rhombohedral Bi2Se3 [R-3m], B on Bi's site by r2SCAN+rVV10 → shortest B–Se bond length, q = 0 1.97 Å, B off-site displacement, q = 0 1.14 Å